Compound & Space group & System & Functional & Defect formation enthalpy ΔH$_f$ [eV] \\
\hline
La$_3$Sc$_2$InN$_6$ (lanthanum scandium indium nitride) & P3m1, trigonal & neutral N vacancy (site 1 of 6), supercell size: 36 atoms, reference: pure elements & PBE & 0.89 \\